Calculated properties

tetragonal Ni$_{2}$RhRu (I$\bar{4}$m2, #119), (100) slab, t$_{film}$ = 5.4 Å by r2SCAN+rVV10 => near-Fermi-level density of states (DOS, window half-width ≈ 0.2 eV) 1.568 states/eV per atom
tetragonal Au$_{2}$CoZn$_{5}$ (I4/mmm, #139), (100) slab, t$_{film}$ = 3.9 Å by r2SCAN+rVV10 => near-Fermi-level density of states (DOS, window half-width ≈ 0.2 eV) 0.378 states/eV per atom
trigonal F$_{6}$Li$_{2}$Nb (P$\bar{3}$1m, #162), (10$\bar{1}$1) slab, t$_{film}$ = 12.5 Å by PBEsol => near-Fermi-level density of states (DOS, window half-width ≈ 0.2 eV) 1.348 states/eV per atom
rhombohedral CuInSn (R$\bar{3}$m, #166) by r²SCAN => near-Fermi-level density of states (DOS, window half-width ≈ 0.2 eV) 0.354 states/eV per atom